Simulation summary

The (101) facet of CuBa2F6 (Cmce) was studied in r²SCAN+U+rVV10, where its surface energy γ equals 0.68 J/m².

Within r2SCAN meta-GGA, the (110) surface of Mn3Co4Ga (I4/mmm) is found to have a surface energy γ of 2.08 J/m².

The (011) facet of Ag2BaSiS4 (I222) was studied in r²SCAN+rVV10, where its surface energy γ equals 0.63 J/m².

Within r2SCAN meta-GGA, the (2-15) surface of CaHg7Zn8S16 (P1) is found to have a surface energy γ of 0.31 J/m².